First-principles data

- B2 RuAl, -3.6% uniaxial deformation along [001]: PET-OMAD-S (machine-learned potential) strain energy 11.22 meV per atom, uniaxial tensile stress (negative in compression) -7.934 GPa
- Hg2Zn3S2Te3 in R3m, +4.5% shear strain between [1-100] and [11-20]: PET-OMAD-S (machine-learned potential) strain energy 3.392 meV per atom, τ 0.893 GPa
- hexagonal ZrAgAl in P-6m2, -0.75% uniaxial deformation along [0001]: MACE-MPA-0 (machine-learned potential) strain energy 0.310 meV per atom, uniaxial tensile stress (negative in compression) -0.699 GPa
- orthorhombic BaYCuS3 in Cmcm, applied [001]–[010] shear of +3.38%: optPBE-vdW strain energy 1.224 meV per atom, τ 0.496 GPa
- monoclinic SrPb5Te6 in C2/m, ε_biax = +4.5% in the (010) plane: r²SCAN strain energy 31.29 meV per atom, mean in-plane stress σ∥ (positive = tensile) 2.931 GPa
- orthorhombic In4AlP4Sb in Imm2, +1.5% uniaxial deformation along [010]: PET-OMAD-S (machine-learned potential) strain energy 1.295 meV per atom, uniaxial tensile stress (negative in compression) 1.067 GPa
- MgCdSnS3 in P3m1, +0.5% biaxial strain in the (11-20) plane: LDA strain energy 0.378 meV per atom, mean in-plane stress σ∥ (positive = tensile) 0.649 GPa
- tetragonal BaO2 in I4/mmm, +1.5% shear strain between [001] and [110]: OFR2 strain energy 0.349 meV per atom, τ 0.464 GPa
- tetragonal LaAgOSe in P4/nmm, -2% uniaxial deformation along [001]: GGA-PBEsol strain energy 1.416 meV per atom, uniaxial tensile stress (negative in compression) -1.170 GPa
- CsBi2F7 in Cmmm, +0.75% uniaxial strain along [001]: PET-MAD-S 1.6 (machine-learned potential) strain energy 0.411 meV per atom, uniaxial tensile stress (negative in compression) 0.929 GPa
- tetragonal MgHfN2 in I41/amd, +3.6% uniaxial deformation along [100]: PET-OMat-S (machine-learned potential) strain energy 14.10 meV per atom, uniaxial tensile stress (negative in compression) 10.55 GPa
- NiAs-type MgSe in P63/mmc, +3% biaxial strain in the (0001) plane, other dimensions held: WC strain energy 16.89 meV per atom, mean in-plane stress σ∥ (positive = tensile) 4.215 GPa